First-principles data

* Tl$_{5}$PuSe$_{4}$ [C2/m]: r²SCAN+rVV10 electron DOS effective mass 0.91 m0, effective density of states in the conduction band at 300 K 2.2e+19 cm⁻³, energy offset of the next same-spin conduction band 0.48 eV, valence-band density-of-states effective mass 21 m0, effective density of states for holes at T = 300 K 2.4e+21 cm⁻³, E(VB) − E(VB−1) in the spin channel of the valence-band maximum 0.04 eV
* Li$_{2}$Te$_{2}$O$_{5}$ (lithium ditellurite) [Pccn]: HSE06 calculated E$_{g}$ 4.21 eV
* Ca$_{3}$NF$_{3}$ [Pm-3m]: r2SCAN energy separation ΔE to the next valence band 0.00 eV
* TiNb2Se6 [C2/m]: r²SCAN+rVV10 E$_{form}$ -1.07 eV atom⁻¹
* LiNbO3-type LiOsO3 [R3c]: r2SCAN net spin moment 0.00 μB per atom
* RbIrHCl$_{6}$ [Pm]: r²SCAN+rVV10 distance to the convex hull 47 meV per atom, E$_{coh}$ 3.10 eV atom⁻¹, crystal density 3.56 g cm⁻³, formation energy per atom including spin-orbit coupling -1.046 eV atom⁻¹, E$_{coh}$ (SOC) 3.01 eV atom⁻¹
* Mn$_{3}$Fe$_{13}$ [Amm2]: r2SCAN resistivity–mean free path product along the worst axis 15.2 ×10⁻¹⁶ Ω m², spin polarization P of the electric current 54 %
* Y$_{3}$MgIr$_{2}$PdZn$_{2}$ [Amm2]: r2SCAN ħω_p 3.67 eV, Fermi velocity v$_{F}$ (rms) 3.99 ×10⁵ m/s, ρ$_{0λ}$ product 15.6 ×10⁻¹⁶ Ω m², smallest intraband plasma frequency 3.21 eV, maximum plasma energy ħω_p 4.23 eV, resistivity–mean free path product along the best axis 11.7 ×10⁻¹⁶ Ω m²